Simulation summary

With DFT (r2SCAN), we obtain for Ta5Nb2W5 (C2/m) an E_f of -0.06 eV per atom.
With DFT (r2SCAN), we obtain for Fe2Si3 (P-3m1, no. 164) a particle elongation (Gibbs–Wulff construction) of 1.04, a flatness of the Wulff construction of 1, a fraction of the Wulff shape covered by the predominant {hkl} family of 46 %, a ⟨γ⟩_Wulff of 1.78 J/m^2, a 5 nm particle formation energy of -0.004 eV per atom and an equilibrium morphology sphericity of 0.92.
Calculations on Zn2SnS4 (I-42m, no. 121) with hybrid DFT (HSE06) yield an E_f of -0.71 eV per atom.
Calculations on H_i in Li3Ni2In3 (R3m, no. 160) with DFT (r2SCAN) yield a binding energy Eb of one inserted H atom of -0.07 eV, a relaxation volume Ω_rel of an interstitial hydrogen atom of 3.8 Å³ and a change in the cell's net magnetic moment due to a single hydrogen interstitial of 0.00 μ_B.
Calculations on a neutral N vacancy in ZnGa2GeN4 (I-42m) with DFT (r2SCAN) yield a total magnetic moment change ΔM upon vacancy formation of 1 μ_B.
With DFT (r2SCAN), we obtain for RbK2TbV2O8 (P-3m1, no. 164) (remark: 4f levels left out) a calculated electronic band gap of 3.80 eV.
Calculations on the Zn2SnSiN4 (010) surface (Pmn2_1, no. 31) with DFT (r2SCAN) yield an IP of 5.39 eV.
Calculations on Na6BeO4 (P6_3mc, no. 186) with r²SCAN+rVV10 yield a density of 2.78 g/cm3, an E_hull (compound itself excluded from the hull) of 18 meV per atom and a cohesive energy (E_coh) of 3.70 eV per atom.
Calculations on Na_i in Cd4Se3S (Pmn2_1, no. 31) with a hydrogen-like model (on r²SCAN's band mass) (remark: a hydrogen-like estimate) yield a donor ionisation energy (EC − ED) of 0.02 eV and a depth of the deepest CTL from the closest band edge of 0.02 eV.
With DFT (r2SCAN), we obtain for BaAg2Ge2 (I4/mmm) an E_f of -0.36 eV per atom.
Calculations on the ZrTi5C6 (131) surface (C2/m, no. 12) with DFT (r2SCAN) (remark: on (131), with the saddle 0.35 eV below the gas) yield a H2O dissociation barrier starting from the gas-phase molecule at the r2SCAN level of 0.00 eV.
With HSEsol, we obtain for HgCd3Zn8Te12 (P1) an average volume per atom of 29.8 Å^3/atom.
Calculations on Zr15VSi16 (Cm, no. 8) with DFT (r2SCAN) (remark: the magnetic order is undecided) yield a total magnetic moment per atom of 0.01 Bohr magnetons per atom.
Calculations on Ca2DyPd3 (Cmmm, no. 65) with DFT (r2SCAN) yield an average volume per atom of 21.5 Å^3/atom.
Calculations on Sc4Mg3Cu (P4/mmm, no. 123) with DFT (r2SCAN) yield an average volume per atom of 21.9 Å^3/atom.
With hybrid DFT (HSE06), we obtain for Ba4MgTa10O30 (Imm2) an E_f of -3.07 eV per atom.
Calculations on the (1-11) surface of MnHf15O32 (P1) with DFT (r2SCAN) yield an E_surf of 1.53 J/m^2.
Calculations on the Nb6AlSn (211) surface (Pm-3, no. 200) with DFT (r2SCAN) yield a WF of 3.91 eV.
Calculations on YPt2Al2 (P4/nmm) with DFT (r2SCAN) yield an E_f of -1.21 eV per atom.
Calculations on Th3P4-type La3Se4 with r²SCAN+rVV10, Reuss's bound at 300 K yield a r2SCAN Reuss-averaged bulk modulus at room temperature of 66.4 GPa.
With r²SCAN, with faces that a learned potential relaxed and DFT didn't, we obtain for Ge2SiO6 (Ibam, no. 72) (face: (1 1 -1)) a 5 nm particle formation energy from slabs optimized with a machine learning potential rather than DFT of -1.951 eV per atom.
With DFT (r2SCAN), we obtain for TiV3C (Pnma, no. 62) a total magnetic moment per atom of 0.00 Bohr magnetons per atom.
With hybrid DFT (HSE06), we obtain for Bi25GaO39 (P1, no. 1) a calculated Eg^SOC of 3.15 eV.
With the study of adsorption in HSE06 (starting from r²SCAN+rVV10's structures), we obtain for the Ag3SeF2 (010) surface (Immm, no. 71) a CO adsorption energy (HSE06) of -0.23 eV.
With DFT (r2SCAN), we obtain for Li2BaSnTe4 (I-42m, no. 121) a density of 4.75 g/cm3, an E_hull (compound itself excluded from the hull) of -11 meV per atom and a cohesive energy (E_coh) of 3.26 eV per atom.
Calculations on ScCoGe (Pnma, no. 62) with DFT (r2SCAN) yield an E_f of -0.69 eV per atom.
Calculations on samarium niobate (SmNbO4) (C2/c, no. 15) with DFT (r2SCAN) (remark: 4f moments left out) yield a total magnetic moment per atom of 0.00 Bohr magnetons per atom.
With DFT (r2SCAN), we obtain for the ZrMo2Al4 (112) surface (I4/mmm, no. 139) a WF of 4.37 eV.
Experiment gives Fe (Im-3m) a mean surface energy of 2.1 J/m² (generally measured just below the melting point). Calculations on the bcc iron (211) surface (Im-3m, no. 229) with DFT (r2SCAN) yield an E_surf of 2.58 J/m^2.
With r²SCANh, we obtain for Ga24Al7SbN32 (P1, no. 1) (without spin polarization) a calculated electronic band gap of 2.29 eV.
Calculations on Sb2TeSe2 (R-3m) with r²SCAN+rVV10 yield a density of 6.05 g/cm3, an E_hull (compound itself excluded from the hull) of 48 meV per atom and a cohesive energy (E_coh) of 2.87 eV per atom.
Calculations on Co3MnO8 (P6_3mc, no. 186) with hybrid DFT (HSE06) yield a maximum on-site magnetic moment of 2.64 μ_B and a magnetization of 0.00 T.